ZnIr3(100) surface (space group Imm2, orthorhombic), 8.2 Å thick film / MGGAC / density of states within about 0.2 eV of the Fermi level: 0.867 states/eV per atom
In2Au3Pd2(001) surface (space group C2/m, monoclinic), 13.2 Å thick film / GGA-PBEsol (remark: doubtful) / density of states within about 0.2 eV of the Fermi level: 0.314 states/eV per atom
PdTaTiHf(110) surface (space group P4mm, tetragonal), 6.8 Å thick film / DFT-LDA / density of states within about 0.2 eV of the Fermi level: 1.314 states/eV per atom
Pt2Fe(11-20) surface (space group P63/mmc, hexagonal), 8.6 Å thick film / HSE06 hybrid DFT / density of states within about 0.2 eV of the Fermi level: 0.431 states/eV per atom / largest spin moment on one atom: 3.685 μB
AlAg5, (10-10) film, film thickness ca. 9 Å, Miller–Bravais indices {11-20} in the hexagonal parent, Cu substitution at the outermost Ag positions / GGA-PBEsol (remark: doubtful) / density of states within about 0.2 eV of the Fermi level: 0.352 states/eV per atom
VGeSb(100) surface (space group P4/nmm, tetragonal), 7.2 Å thick film / HSEsol / density of states within about 0.2 eV of the Fermi level: 0.219 states/eV per atom / spin polarisation near the Fermi level: -61.93 % / largest spin moment on one atom: 2.078 μB
Zn2RhIr2Y3Mg(010) surface (space group Amm2, orthorhombic), 18.5 Å thick film / optB88-vdW / density of states within about 0.2 eV of the Fermi level: 0.447 states/eV per atom
NiCaO3 (space group R-3c, rhombohedral) / DFT-LDA / density of states within about 0.2 eV of the Fermi level: 0.635 states/eV per atom
SnTiScN (space group P63mc, hexagonal) / GAM / density of states within about 0.2 eV of the Fermi level: 0.486 states/eV per atom
ScYSb2(010) surface (space group Pmmn, orthorhombic), 12.0 Å thick film / r2SCAN+rVV10 / density of states within about 0.2 eV of the Fermi level: 0.100 states/eV per atom
Zn2Ca3Si4(010) surface (space group C2/m, monoclinic), 8.2 Å thick film / SOGGA / density of states within about 0.2 eV of the Fermi level: 0.400 states/eV per atom
La3Sb2S (space group P-3m1) / r2SCAN meta-GGA / density of states within about 0.2 eV of the Fermi level: 0.363 states/eV per atom
Al4V2Y(101) surface (space group I4/mmm, tetragonal), 4.1 Å thick film / r2SCAN meta-GGA / density of states within about 0.2 eV of the Fermi level: 1.119 states/eV per atom
TaZrC2(100) surface (space group P4/nmm, tetragonal), 4.8 Å thick film / r2SCAN meta-GGA / density of states within about 0.2 eV of the Fermi level: 0.402 states/eV per atom
FeYSi(100) surface (space group P4/nmm, tetragonal), 12.0 Å thick film / rev-vdW-DF2 / density of states within about 0.2 eV of the Fermi level: 0.922 states/eV per atom / spin polarisation near the Fermi level: -32.01 % / largest spin moment on one atom: 1.340 μB
MoV2S6 (space group C2/m, monoclinic), sheet, N = 2 layers / mBEEF (remark: doubtful) / density of states within about 0.2 eV of the Fermi level: 0.344 states/eV per atom